First-principles data

compound & symmetry & functional & result \\
\hline
ReNbSi & P-62m & r²SCAN & atomic volume 14.8 Å^3/atom \\
Nb2KCl11 & P-1 & r²SCAN+rVV10 & E_form -1.70 eV/atom \\